Within r²SCAN, a neutral zirconium vacancy in ZrTa$_2$ (space group No. 227) (24-atom supercell) is found to have a DOS within ~0.4 eV of E$_F$ of 1.287 states/eV per atom.
Within HSEsol, beta-Mn-type Mo$_3$Al$_2$C is found to have a DOS within ~0.4 eV of E$_F$ of 0.478 states/eV per atom.
Ir$_{12}$Ni$_3$Ru (space group No. 71) was studied in r²SCAN, where its DOS within ~0.4 eV of E$_F$ equals 1.114 states/eV per atom and its E$_{mix}$ (ref. Ir$_3$Ni and Ir$_3$Ru, both I4/mmm) equals 5.970 meV per atom.
Neutral tin on the rhodium site in BaRhIrSn$_2$ (space group No. 129) (30-atom supercell) was studied in HSE06, where its DOS within ~0.4 eV of E$_F$ equals 0.499 states/eV per atom.
Ti$_8$RuIr$_{15}$Al$_8$ (space group No. 119) was studied in HSE06, where its DOS within ~0.4 eV of E$_F$ equals 0.178 states/eV per atom.
Within r²SCAN, a vanadium substitutional on nickel in L10 NiFe (space group No. 123) (doped with 25% vanadium) (remark: doubtful) is found to have a DOS within ~0.4 eV of E$_F$ of 0.720 states/eV per atom, a near-E$_F$ spin polarization of -61.71 %, a cell spin magnetic moment of 10.26 μB and a maximum spin magnetic moment on a single atom of 2.769 μB.
A carbon substitutional on oxygen (next to 1 Ta) in Ba$_4$CaTa$_3$O$_{12}$ (space group No. 229) (doped with 4.17% carbon) was studied in r²SCAN+D3(BJ), where its DOS within ~0.4 eV of E$_F$ equals 0.007 states/eV per atom.
Within vdW-DF2, Sr$_2$AuGa$_4$Ge$_3$ (space group No. 115) is found to have a DOS within ~0.4 eV of E$_F$ of 0.315 states/eV per atom.
An antimony substitutional on germanium in Ge$_2$SnTe$_4$ (space group No. 2) (sublattice concentration 1/10) was studied in r²SCAN, where its DOS within ~0.4 eV of E$_F$ equals 0.379 states/eV per atom.
Mn$_3$Fe$_2$Si$_3$ (space group No. 193) was studied in GGA-PBEsol, where its DOS within ~0.4 eV of E$_F$ equals 1.074 states/eV per atom, its near-E$_F$ spin polarization equals -3.13 % and its maximum spin magnetic moment on a single atom equals 0.815 μB.
Within HSE06, Y$_2$Cu$_3$InGa$_4$ (space group No. 21) is found to have a DOS within ~0.4 eV of E$_F$ of 0.303 states/eV per atom.
Within GGA-PBEsol, an arsenic substitutional on nitrogen (site 1 of 3) in Hf$_2$Zr$_4$CN$_5$ (space group No. 47) (sublattice concentration 1/20) is found to have a DOS within ~0.4 eV of E$_F$ of 0.310 states/eV per atom.